DFT results

| Formula | Space group | System | Functional | Remark | Result |
|---|---|---|---|---|---|
| TaAs | I41md | free-standing 4.1 nm thick (001) film, 28 atomic layers, unlike faces with the top one Ta-terminated, 300 K, current along the more conductive in-plane <100> axis, by projection on atomic spheres | DFT-r2SCAN | the relaxation wasn't fully converged; magnetic here, unlike the bulk, perhaps spuriously; its moments are unsure | proportion of the total ballistic conductance G_bal in atomic plane 19 from the top (a plane of tantalum) 3.9 %; proportion of the total ballistic conductance G_bal in atomic plane 20 from the top (a plane of arsenic) 0.6 %; proportion of the total ballistic conductance G_bal in atomic plane 21 from the top (a plane of tantalum) 4.0 %; proportion of the total ballistic conductance G_bal in atomic plane 22 from the top (a plane of arsenic) 1.0 %; proportion of the total ballistic conductance G_bal in atomic plane 23 from the top (a plane of tantalum) 5.7 %; proportion of the total ballistic conductance G_bal in atomic plane 24 from the top (a plane of arsenic) 0.9 % |
| zirconium disilicide | Cmcm, #63 | freestanding 0.55 nm thick membrane with (001) surface orientation, made, decomposed using atomic-sphere projections, conduction along [100] at 300 K, film of 3 atomic planes | DFT-r2SCAN | - | fraction of the ballistic conductance carried by layer 1 from the top (Zr/Si) 38.9 %; fraction of the ballistic conductance carried by layer 2 from the top (Zr/Si) 22.1 % |
| molybdenum | Im-3m, #229 | freestanding 1.18 nm thick membrane with (111) surface orientation, made, 13 layers of atoms, upper face decorated with ordered fluorine adatoms (5.8 nm⁻²), J ∥ [10-1], T = 300 K, decomposed by projected weight in spheres around the atoms | DFT-r2SCAN | - | ballistic conductance projected onto the F adsorbate, normalized to the total 0.6 %; fraction of the ballistic conductance carried by layer 1 from the top 11.3 %; fraction of the ballistic conductance carried by layer 2 from the top 4.9 %; fraction of the ballistic conductance carried by layer 3 from the top 8.9 %; fraction of the ballistic conductance carried by layer 4 from the top 5.0 %; fraction of the ballistic conductance carried by layer 5 from the top 7.4 % |
| osmium monosilicide | Pm-3m, #221 | freestanding 0.73 nm thick membrane with (100) surface orientation, made, 5 atomic layers, Si-terminated on both sides, T = 300 K, transport along [010], projected onto atomic spheres | DFT-r2SCAN | a lower magnetic state may have been missed; magnetic here, unlike the bulk, perhaps spuriously; functionals differ widely on its moments; another spin state competes | proportion of the total ballistic conductance G_bal in atomic plane 1 from the top (a plane of silicon) 20.1 %; proportion of the total ballistic conductance G_bal in atomic plane 2 from the top (a plane of osmium) 27.8 %; proportion of the total ballistic conductance G_bal in atomic plane 3 from the top (a plane of silicon) 4.1 % |
| Al3Hf | I4/mmm, #139 | freestanding 1.88 nm thick membrane with (112) surface orientation, made, D0_22, 8 atomic layers thick, T = 300 K, transport along [11-1], projected onto atomic spheres | DFT-r2SCAN | - | fraction of the ballistic conductance carried by layer 1 from the top (Al/Hf) 19.3 %; fraction of the ballistic conductance carried by layer 2 from the top (Al/Hf) 10.2 %; fraction of the ballistic conductance carried by layer 3 from the top (Al/Hf) 9.7 %; fraction of the ballistic conductance carried by layer 4 from the top (Al/Hf) 10.8 % |
| NiSi | Pnma | free-standing 1.11 nm thick (001) film, 16 atomic layers, both faces Si-terminated and cut 0.59 Å above the next Ni layer, with 5.9 Cl atoms/nm² adsorbed in an ordered layer on the top face, 300 K, current along [010], by projection on atomic spheres | DFT-r2SCAN | - | proportion of the total ballistic conductance G_bal in atomic plane 6 from the top (a plane of nickel) 8.7 %; proportion of the total ballistic conductance G_bal in atomic plane 7 from the top (a plane of nickel) 8.8 %; proportion of the total ballistic conductance G_bal in atomic plane 8 from the top (a plane of silicon) 2.2 %; proportion of the total ballistic conductance G_bal in atomic plane 9 from the top (a plane of silicon) 2.0 %; proportion of the total ballistic conductance G_bal in atomic plane 10 from the top (a plane of nickel) 9.4 %; proportion of the total ballistic conductance G_bal in atomic plane 11 from the top (a plane of nickel) 9.0 % |
| copper dialuminide | I4/mcm, #140 | freestanding 4.8 nm thick membrane with (110) surface orientation, made, 45-layer slab, Al-terminated on both sides, outermost Al–Al interlayer spacing 1.35 Å before relaxation, transport along [001] at 300 K, projected onto atomic spheres | DFT-r2SCAN | - | proportion of the total ballistic conductance G_bal in atomic plane 1 from the top (a plane of aluminum) 2.1 %; proportion of the total ballistic conductance G_bal in atomic plane 2 from the top (a plane of aluminum) 0.9 %; proportion of the total ballistic conductance G_bal in atomic plane 3 from the top (a plane of copper) 4.9 %; proportion of the total ballistic conductance G_bal in atomic plane 4 from the top (a plane of aluminum) 0.9 %; proportion of the total ballistic conductance G_bal in atomic plane 5 from the top (a plane of aluminum) 2.0 %; proportion of the total ballistic conductance G_bal in atomic plane 6 from the top (a plane of aluminum) 1.0 % |
| Pt2Si | I4/mmm | free-standing 1.22 nm thick (112) film, 6 atomic layers, 300 K, current along [11-1], by projection on atomic spheres | DFT-r2SCAN | - | fraction of the ballistic conductance carried by layer 1 from the top (Pt/Si) 20.2 %; fraction of the ballistic conductance carried by layer 2 from the top (Pt/Si) 14.9 %; fraction of the ballistic conductance carried by layer 3 from the top (Pt/Si) 14.8 % |
| titanium disilicide | Fddd, #70 | freestanding 0.87 nm thick membrane with (111) surface orientation, made, cell setting a shortest and c longest, 14 layers thick, Si termination top and bottom with the cut 0.28 Å above the next Si layer, ordered adsorbed Cl at 4.4 nm⁻² on the top side only, 300 K, current flowing along [1-10], decomposed by projecting onto atomic spheres | DFT-r2SCAN | - | ballistic conductance projected onto the Cl adsorbate, normalized to the total 1.0 %; proportion of the total ballistic conductance G_bal in atomic plane 1 from the top (a plane of silicon) 3.0 %; proportion of the total ballistic conductance G_bal in atomic plane 2 from the top (a plane of silicon) 4.1 %; proportion of the total ballistic conductance G_bal in atomic plane 3 from the top (a plane of silicon) 5.7 %; proportion of the total ballistic conductance G_bal in atomic plane 4 from the top (a plane of titanium) 17.5 %; proportion of the total ballistic conductance G_bal in atomic plane 5 from the top (a plane of titanium) 18.6 % |
| PtAl | P2_13, #198 | freestanding 4.88 nm thick membrane with (100) surface orientation, made, 40 atomic layers, both surfaces Al/Pt-terminated and cut 0.92 Å above the next Al/Pt plane, T = 300 K, transport along the higher-conductivity in-plane <100> direction, projected onto atomic spheres | DFT-r2SCAN | - | fraction of the ballistic conductance carried by layer 1 from the top (Al/Pt) 4.3 %; fraction of the ballistic conductance carried by layer 2 from the top (Al/Pt) 4.3 %; fraction of the ballistic conductance carried by layer 3 from the top (Al/Pt) 2.3 %; fraction of the ballistic conductance carried by layer 4 from the top (Al/Pt) 2.8 %; fraction of the ballistic conductance carried by layer 5 from the top (Al/Pt) 1.9 %; fraction of the ballistic conductance carried by layer 6 from the top (Al/Pt) 2.0 % |
| titanium trialuminide | I4/mmm, #139 | freestanding 2.28 nm thick membrane with (112) surface orientation, made, D0_22, 10 atomic layers thick, T = 300 K, transport along [11-1], projected onto atomic spheres | DFT-r2SCAN | magnetic here, unlike the bulk, perhaps spuriously; functionals differ widely on its moments | fraction of the ballistic conductance carried by layer 1 from the top (Al/Ti) 12.9 %; fraction of the ballistic conductance carried by layer 2 from the top (Al/Ti) 9.2 %; fraction of the ballistic conductance carried by layer 3 from the top (Al/Ti) 9.0 %; fraction of the ballistic conductance carried by layer 4 from the top (Al/Ti) 9.1 %; fraction of the ballistic conductance carried by layer 5 from the top (Al/Ti) 9.7 % |
| niobium disilicide | P6_222, #180 | free-standing [10-10] NW (diameter 0.82 nm), 30 atoms per unit cell, composition Nb10Si20, T = 300 K, transport along the wire axis, projected onto atomic spheres | DFT-r2SCAN | magnetic here, unlike the bulk, perhaps spuriously; its moments gain little, and may vanish with more k-points | relative contribution of under-coordinated atoms to the ballistic conductance 88.0 % |